With ωB97M-V/SMD//B3LYP-D4, we obtain for the reaction H2O + GeH(OH)2(GeH3) → H2 + Ge(OH)3(GeH3) in aqueous solution (in pure water, 1 M undissociated molecules, continuum solvation only) (remark: checked against only a few measurements) a Gibbs energy of reaction at 25 °C of -26.3 kJ/mol and an electronic energy of reaction of -11.9 kJ/mol. Calculations on the gas-phase dissociative electron attachment e⁻ + SeMe(iPr) → SeMe⁻ + iPr with PBE0-D3(BJ)//ωB97X-D3(BJ) (remark: not checked against measurements) yield a thermochemical threshold energy at 0 K of 0.79 eV. With RPBE on r2SCAN geometries, we obtain for Si on Re's site at the I2 stacking fault on (0001) in Re (P6_3/mmc) (remark: not checked against measurements; the reference site may not be converged) a segregation energy (on the site nearest the fault plane, negative if bound) of 0.261 eV and a segregation energy (on the lowest site near the fault, negative if bound) of 0.004 eV. With r2SCAN ΔSCF on r2SCAN+rVV10 geometries, we obtain for a C atom (bonded to O and S, and to Co of the surface) of intact adsorbed COS on Si-terminated bare CoSi2(111) surface (outermost trilayer Si-Co-Si) (0.91 nm⁻² coverage) (remark: its lab check passed, but had no case like this; at best metastable, as a reacted form is lower) a core-level C 1s binding energy (from the Fermi level, calibrated to one measured line) of 285.54 eV. With transition-state theory on r2SCAN+rVV10, we obtain for an isolated Cu adatom on Mo(110) whose top layer contains Ir at a fraction of 1/4 (remark: not checked against measurements; the added element's arrangement is assumed) a rate per path of hopping in the easiest direction (25 °C) of 35000 s⁻¹, a rate per path of hopping in the easiest direction (100 °C) of 1.3e+06 s⁻¹, a rate per path of hopping in the easiest direction (250 °C) of 7.9e+07 s⁻¹ and a rate per path of hopping in the easiest direction (400 °C) of 7.7e+08 s⁻¹. With CCSD(T)//ωB97X-D3(BJ), we obtain for the gas-phase dissociative ionization e⁻ + HfCl2(OH)2 → HfCl2(OH)⁺ + OH + 2 e⁻ (remark: not checked against measurements) a thermochemical threshold energy at 0 K of 13.13 eV. Calculations on an H atom (of a hydroxyl; nearest O at 0.980 and 2.14 Å; its O has In at 2.18 Å (which has 6 O), In at 2.22 Å (6 O), In at 2.38 Å (7 O)) at interstitial H (charge +1; as a hydroxyl; nearest metals In at 2.6 Å, In at 2.7 Å, In at 2.7 Å, In at 3.0 Å and Ga at 3.0 Å) in a-In-Ga-O (cation ratio In:Ga = 1:1) with r2SCAN (remark: such values missed their lab check, which had only other elements; a learned potential made the glass; includes a lasting rearrangement of the glass) yield a quadrupole coupling C_Q of ²H of 0.254 MHz and a field-gradient asymmetry η of 0.00. Calculations on Ca3Ag2Al7 (R-3m) (r2SCAN structure) with HSE06 + Boltzmann transport with a constant relaxation time (remark: the same calculation in r2SCAN missed its lab check on Hall coefficients for a constant mean free path; the mean Hall coefficient's sign depends on the scattering that is assumed) yield an ordinary weak-field Hall coefficient at 295 K (negative if electron-like) (field along a) of -0.871 ×10⁻¹⁰ m³/C, an ordinary weak-field Hall coefficient at 295 K (negative if electron-like) (field along c) of 1.78 ×10⁻¹⁰ m³/C and an ordinary weak-field Hall coefficient at 295 K (negative if electron-like) (averaged over directions) of 0.012 ×10⁻¹⁰ m³/C. Calculations on gaseous RuO(OH)2⁻ (anion of: dihydroxooxoruthenium) with ωB97M-V//ωB97X-D3(BJ) yield a ground-state spin multiplicity of 2. Calculations on the reaction Si-Si + NH3 → Si-NH2 + H-Si of one molecule with one Si-Si bond in amorphous SiOₓ with x = 1.5 (modelled as Si44O66) (at one 2.42 Å bond picked for a low transition state, with the attacked Si bonded to 2 O and 2 Si, and the leaving Si to 2 O and 2 Si at angles of 102°, 111° and 117° to the bond) with rev-vdW-DF2 on r2SCAN+rVV10 geometries (remark: barely checked against measurements; the glass is a bond-switching model; probably about 0.2 eV too low, to judge by coupled cluster on molecules) yield a transition-state energy (relative to the free gas and the empty glass) of 0.92 eV and an activation barrier (from the molecule's lowest state beside the bond) of 1.12 eV. Calculations on the molybdenum–cesium neutral-atom pair in isolation (lowest electronic state found, relative to the separated-atom limit) with scalar-relativistic CCSD(T) (remark: not checked against measurements) yield an interaction energy (0.35 Å apart) of 8742.0 eV, an interaction energy (0.4 Å apart) of 6026.0 eV, an interaction energy (0.45 Å apart) of 4348.0 eV, an interaction energy (0.5 Å apart) of 3235.6 eV, an interaction energy (0.6 Å apart) of 1856.0 eV and an interaction energy (0.7 Å apart) of 1078.8 eV. With PBEsol, we obtain for zinc-blende-type ZnO alloyed with Be at a cation fraction of 33.3% (unstressed, disorder represented by a single Zn32Be16O48 quasirandom cell) (remark: not checked against measurements) an energy relative to the wurtzite phase of -1.3 meV per formula unit.